Calculated properties

Within HISS, an O vacancy with added 2 H near the interface of SiO2 on Si(001) (model 3) (5.6 Å into the a-SiO2 from interface 1) (remark: one site in one model; includes a wider rearrangement of the stack; not checked against measurements) is found to have a passivation reaction energy ΔEr (products minus reactants, H2 molecules as the atom reservoir, EF at mid-gap of Si) of -1.65 eV.
N on O's site with added H near the interface of amorphous Al2O3 on β-Ga2O3(-201) (5.9 Å into the β-Ga2O3 from interface 1) was studied in r2SCAN (remark: one site in one model; its depth differs with its charge; not checked against measurements), where its passivation reaction energy (negative if exothermic) exchanging atoms with H2 molecules (Fermi level at mid-gap of β-Ga2O3) equals -1.21 eV.
Within HISS, O vacancy with added H near the amorphous Al2O3/amorphous InGaZnO4 interface (0.4 Å into the a-Al2O3 from interface 2) (remark: one site in one model; the defect moves or rebonds away from this site; an unsure charge correction; a lower structure may be missing; the passivant doesn't stay bonded at the defect; its depth differs with its charge; not checked against measurements) is found to have an energy change on passivation, atoms exchanged with H2 molecules, Fermi level at midgap of amorphous InGaZnO4 (negative if exothermic) of -2.13 eV.
N on As's site with added H near the interface of Al2O3 on As-terminated In0.5Ga0.5As(001) (depth 3.8 Å in the In0.5Ga0.5As, upper As-terminated (001) face against Al2O3, interface 1) was studied in HSE06 (remark: one site in one model; not checked against measurements), where its passivation energy referenced to molecular H2 (negative = exothermic, EF at mid-gap of In0.5Ga0.5As) equals -0.75 eV.
a Si vacancy decorated with 4 H atoms near the interface of Si3N4 on Si(001) (depth in Si = 1.2 Å, relative to interface 1) was studied in HISS (remark: one site in one model; includes a wider rearrangement of the stack; the carrier is trapped on other atoms nearby; not checked against measurements), where its passivation reaction energy ΔEr (products minus reactants, H2 molecules as the atom reservoir, EF at mid-gap of Si) equals -2.89 eV.
oxygen vacancy with 2 incorporated hydrogen atoms near the interface of amorphous HfO2 on amorphous SiO2 (1.5 Å into the a-SiO2 from interface 1) was studied in r2SCAN (remark: one site in one model; not checked against measurements), where its energy change on passivation, atoms exchanged with H2 molecules, Fermi level at midgap of amorphous HfO2 (negative if exothermic) equals -0.59 eV.
Within r2SCAN, a missing silicon atom with 3 added H near the interface of amorphous SiO2 on amorphous InGaZnO4 (1.8 Å into the a-SiO2 from interface 1) (remark: one site in one model; includes a wider rearrangement of the stack; an unsure charge correction; not checked against measurements) is found to have an energy change on passivation, atoms exchanged with H2 molecules, Fermi level at midgap of amorphous InGaZnO4 (negative if exothermic) of -6.35 eV.
a V_O–H complex near the Si(001)/HfO2 interface (a-HfO2, 1.1 Å from interface 1 = upper Si(001) surface in contact with HfO2) was studied in r2SCAN (remark: one site in one model; not checked against measurements), where its passivation reaction energy ΔEr (products minus reactants, H2 molecules as the atom reservoir, EF at mid-gap of Si) equals -0.20 eV.
Within r2SCAN, an N dangling bond (backed by two Si and one Ga) with added H near the interface of Si3N4 on the polar faces of GaN (1.4 Å into the amorphous Si3N4 from interface 1, the Ga face, (0001), of GaN against Si3N4) (remark: one site in one model; a lower structure may be missing; not checked against measurements) is found to have a passivation energy referenced to molecular H2 (negative = exothermic, EF at mid-gap of GaN) of -1.33 eV.
Within HSE06, a Si dangling bond (backed by two C and one O) with added H near the interface of SiO2 on 3C-SiC(001) (0.7 Å into the 3C-SiC from interface 1) (remark: one site in one model; a lower structure may be missing; this method missed its lab check) is found to have a passivation reaction energy (negative if exothermic) exchanging atoms with H2 molecules (Fermi level at mid-gap of 3C-SiC) of -1.17 eV.
a regular Si-Si bond with added H near the interface of SiO2 on Si0.5Ge0.5(001) strained to Si (1.6 Å from interface 1 on the Si0.5Ge0.5 side) was studied in HSE06 (remark: one site in one model; its depth differs with its charge; not checked against measurements), where its passivation energy referenced to molecular H2 (negative = exothermic, EF at mid-gap of Si0.5Ge0.5) equals 1.26 eV.
a Si vacancy with added H near the interface of HfO2/SiO2 on Si0.75Ge0.25(001) strained to Si (3.1 Å into the Si0.75Ge0.25 from interface 1, its upper (001) face against SiO2) was studied in HISS (remark: one site in one model; a nearby site is lower; a lower state of another sort isn't counted; not checked against measurements), where its passivation energy referenced to molecular H2 (negative = exothermic, EF at mid-gap of Si0.75Ge0.25) equals -1.18 eV.